According to PBE+D3(BJ), indium vanadium selenide (InVSe<sub>4</sub>) (Pmn2<sub>1</sub>) (biaxially strained by +1.6% in the (001) plane, cell otherwise fixed) has an E<sub>strain</sub> of 3.948 meV/atom and a mean in-plane normal stress in the tension-positive convention of 1.889 GPa.
At the LDA level, c-Si shows a bulk modulus B<sub>0</sub> of 97 GPa. Experiment gives Si (Fd-3m) a bulk modulus of 98 GPa (cubic diamond, 298 K).